An O atom (bonded to 1 In and 2 Ga at 1.84 to 2.23 Å) in a-InGaZnO4 (cooling rate 270 K/ps) (defect-free, quenched sample 1) was studied in r²SCAN (remark: such values missed their lab check; a learned potential made the glass), where its nuclear quadrupole coupling constant C_Q of ¹⁷O equals 4.80 MHz and its asymmetry parameter η of the electric field gradient tensor equals 0.41.